DFT results

[HISS] Co4Al3Ge (space group P4/mmm), -3% biaxial strain in the (001) plane (remark: doubtful: the cells may be in different spin or electronic states, so their differences needn't come from the stated change): average DOS within approximately ±0.2 eV of the Fermi level = 0.142 states/eV per atom, DOS spin polarization near E_F = 13.88 %, largest on-site spin moment = 0.990 μ_B, strain-induced change in total energy = 0.245 meV per atom
[DFT-PBEsol] rhombohedral ordered Ga0.6Al0.4P0.2As0.8 (space group #160) (remark: without LO-TO splitting): ω_max(Γ) = 377 1/cm
[DFT-PBEsol] orthorhombic As4Fe3IrRb2 (space group #21) (remark: doubtful): theoretical E_g = 0.00 eV
[DFT (LDA)] Nb4B2SnTe (space group P-6m2): average DOS within approximately ±0.2 eV of the Fermi level = 0.411 states/eV per atom
[MACE-MPA-0 (machine-learned potential)] tetragonal Ga4ScTa2 (space group #139): isotropic shear modulus μ (Hill approximation) = 60.15 GPa, Young's modulus (Voigt–Reuss–Hill average) = 155.3 GPa, c11 = 186.8 GPa, c12 = 106.5 GPa, c13 = 76.71 GPa, c33 = 219.7 GPa
[DFT-r2SCAN] tetragonal Ag3GeS4 (space group #121): intrinsic resistivity at 300 K = 180.9 μΩ cm
[HSE12] tetragonal O2Zr (space group #137), ε_[001] = +2%, uniaxial: theoretical E_g = 6.29 eV [experimental value: unstrained O2Zr (tetragonal, P42/nmc): band gap = 5.8 eV]
[HSE03] Zr4GaGeC2 (space group P-6m2): average volume per atom = 16.7 Å³ per atom
[DFT-PBEsol] Zn6S2TeSe3 (space group P1): conduction-band effective mass = 0.11 m₀
[DFT-PBEsol] trigonal CaO6Ru2 (space group #162): average volume per atom = 12.4 Å³ per atom
[DFT-PBEsol] orthorhombic Ni3Pd3Ti2 (space group #21) (remark: doubtful: it relaxed to a cell whose proportions differ from the given one's by over 8%): bulk modulus B_0 = 206 GPa
[OFR2] CaLaNi2Si4 (space group Amm2): theoretical E_g = 0.00 eV
[GAM] rhombohedral BaPtSn2 (space group #166): formation enthalpy = -0.50 eV per atom
[MS-PBEl] trigonal AsBGaSb (space group #156) (remark: doubtful: the cell isn't fully relaxed): average DOS within approximately ±0.4 eV of the Fermi level = 0.148 states/eV per atom
[DFT-PBEsol] φ-AgIn2 (space group #140): formation enthalpy = -0.06 eV per atom
[TM] rhombohedral CuGaSrZn (space group #160): average DOS within approximately ±0.2 eV of the Fermi level = 0.582 states/eV per atom, average band velocity magnitude at E_F = 4.992 10⁵ m/s